crystal, symmetry, case, method, average DOS within approximately ±0.2 eV of the Fermi level [states/eV per atom]
Ag₃Zr₄(100) surface, "I4/mmm, tetragonal", film thickness 8.4 Å, v2-sregTM, 1.093